DFT results

compound & symmetry & functional & remark & mixing enthalpy with respect to Pnma ZrPtGe and Pnma ZrPdGe [meV atom⁻¹] \\
\hline
Zr4PdPt3Ge4 & Pm & WC & doubtful: it includes the strain energy of another functional's geometry & -3.186 \\